{"compound": "Ta6W5Al", "space_group": "C2/m", "system": "Cr substituting for W (site 3 of 3), 1 in 10", "method": "GGA-PBEsol", "energy of substitution [eV]": 0.37}
{"compound": "NiAs-type SnCu", "space_group": "P6_3/mmc, hexagonal", "system": "Si replacing Sn (Si_Sn), 1/16 substitution", "method": "r2SCAN+D3(BJ)", "energy of substitution [eV]": 0.59}
{"compound": "ordered PbS0.6Se0.4", "space_group": "C2/m, monoclinic", "system": "Br replacing S (Br_S) (site 1 of 2), 1/9 substitution", "method": "HSE06", "energy of substitution [eV]": 0.21}
{"compound": "Ti3AuN", "space_group": "Cmcm, orthorhombic", "system": "P replacing N (P_N), 1/6 substitution", "method": "vdW-DF", "remark": "doubtful: it includes the strain energy of another functional's geometry", "energy of substitution [eV]": 2.86}